tetragonal V$_{2}$Al$_{5}$ (#127)
functional: DFT (r2SCAN)
electrons per atom (filled shells, V 3d): 4.0
band centre from the Fermi level (filled shells, V 3d): -1.80 eV
electrons per atom (filled shells, Al 3p): 2.2
band centre from the Fermi level (filled shells, Al 3p): -3.47 eV

orthorhombic CaYPtGa (#38)
functional: DFT (r2SCAN)
electrons per atom (filled shells, Ga 4p): 2.7
band centre from the Fermi level (filled shells, Ga 4p): -2.06 eV

Y2ScCuAl3Ge2 (Amm2)
functional: DFT (r2SCAN)
electrons per atom (filled shells, Y 4d): 2.3
band centre from the Fermi level (filled shells, Y 4d): -2.61 eV
electrons per atom (filled shells, Sc 3d): 1.9
band centre from the Fermi level (filled shells, Sc 3d): -2.05 eV
electrons per atom (filled shells, Cu 3d): 9.7
band centre from the Fermi level (filled shells, Cu 3d): -3.98 eV

La4Ga3Ge (Pmm2)
functional: DFT (r2SCAN)
electrons per atom (filled shells, La 5d): 2.1
band centre from the Fermi level (filled shells, La 5d): -1.47 eV
electrons per atom (filled shells, La 4f): 0.1
band centre from the Fermi level (filled shells, La 4f): -1.08 eV
electrons per atom (filled shells, Ga 4s): 1.1
band centre from the Fermi level (filled shells, Ga 4s): -5.80 eV

KAgLa2Br8 (P2/m)
functional: r2SCAN+rVV10
electrons per atom (filled shells, K 3p): 6.0
band centre from the valence band top (filled shells, K 3p): -12.48 eV
electrons per atom (filled shells, Ag 4d): 9.9
band centre from the valence band top (filled shells, Ag 4d): -1.95 eV
electrons per atom (filled shells, La 5d): 1.6
electrons per atom (filled shells, La 4f): 0.2

monoclinic Na$_{2}$SbAsTe$_{4}$ (#10)
functional: r2SCAN+rVV10
electrons per atom (filled shells, As 4p): 2.9
band centre from the valence band top (filled shells, As 4p): -4.04 eV
electrons per atom (filled shells, Te 5s): 1.8
band centre from the valence band top (filled shells, Te 5s): -10.81 eV
electrons per atom (filled shells, Te 5p): 4.5
band centre from the valence band top (filled shells, Te 5p): -2.25 eV

orthorhombic RbAgPdF$_{5}$ (#74)
functional: DFT (r2SCAN)
electrons per atom (filled shells, F 2p): 5.6
band centre from the Fermi level (filled shells, F 2p): -3.92 eV

La6AuZn5 (Immm)
functional: DFT (r2SCAN)
electrons per atom (filled shells, Zn 3d): 9.9
band centre from the Fermi level (filled shells, Zn 3d): -7.19 eV